Q: What does ωB97X-D3(BJ) give for the gas-phase ligand exchange Ir(acac)(cod) + AlI3 → Ir(cod)I + Al(acac)I2 (acac: acetylacetonate, cod: 1,5-cyclooctadiene)?
A: The newly formed Ir–I bond distance in product 1 is 2.57 Å, the Mayer's bond order for the new iridium-iodine bond in the first-listed product is 0.88, the Hirshfeld stockholder charge on the first product's iridium atom is 0.19 e, the length of the newly formed Al–O bond in the second product is 1.80 Å, the Mayer bond order of the new Al-O bond in the second product is 1.59 and the Hirshfeld (stockholder) charge on the second product's Al atom is 0.38 e.